Task: estimate the PET-OMat-S (machine-learned potential) result for Cl4 In2 K1 Tl1 (space group P2/m, monoclinic).
Answer: mean atomic volume 34 Å³ per atom

Task: estimate the DFT-PBEsol result for Ni2 Pd3 (space group C2/c, monoclinic) (ferromagnetic (001) planes stacked antiferromagnetically).
Answer: mean atomic volume 13 Å³ per atom

Q: What does DFT-PBEsol give for La1 O6 Sb1 Sn1 (space group P-31c, trigonal)?
A: The relative energy vs. P312 ordering is -0.248 meV per atom.

Task: estimate the DFT-PBEsol result for ordered Au2Sn0.5Ge0.5Sb (space group Imma, orthorhombic) (Imma ordering, 62% unlike pairs).
Answer: compression modulus 94 GPa

Task: estimate the WC result for Cu2 La1 O4 Y1 (space group P-3m1, trigonal) (remark: without LO-TO splitting).
Answer: highest phonon wavenumber at q = 0 (without LO–TO splitting) 715 cm^-1

Q: What does r2SCAN+D3(BJ) give for ordered WS0.75Se1.25 (space group Pm, monoclinic)?
A: The mean atomic volume is 20 Å³ per atom.

Task: estimate the DFT-r2SCAN result for Cr1 Mn1 O8 Sb2 (space group Cmmm, orthorhombic) (shear strain of +2.25% between the [010] and [100] directions).
Answer: total magnetic moment per atom 0.6 Bohr magnetons per atom

Q: What does DFT (LDA) give for Ir6 Mn1 Mo1 (space group P-6m2, hexagonal) (parallel spins)?
A: The mean atomic volume is 14 Å³ per atom.

Task: estimate the PET-OMat-S (machine-learned potential) result for Cu1 Fe1 Ti3 (space group Fmmm, orthorhombic).
Answer: compression modulus 110 GPa

Q: What does r2SCAN+rVV10 give for ferric iodide (space group P-31m, trigonal)?
A: The total magnetic moment per atom is 1.2 Bohr magnetons per atom.

Q: What does DFT-PBEsol give for ordered CdS0.25Se0.5Te0.25 (space group P-4m2, tetragonal)?
A: The elastic stiffness constant C33 is 61.17 GPa, the elastic stiffness constant C44 is 20.92 GPa, the Poisson's ratio (Voigt–Reuss–Hill average) is 0.366, the polycrystalline longitudinal sound velocity is 3.591 km/s, the speed of sound (shear waves, polycrystal) is 1.650 km/s and the Debye temperature ΘD from the average sound velocity is 180.7 K.

Q: What does HSEsol give for Ge1 O3 Zr1 (space group Pm-3m, cubic)?
A: The photon energy at which the absorption coefficient reaches 10 μm⁻¹ is 3.280 eV, the spectral reflectance at 589 nm is 22.80 %, the optical constant n at 589 nm is 2.828, the k at 589 nm is 0.000, the optical constant n at 193 nm is 1.740 and the k at 193 nm is 2.047.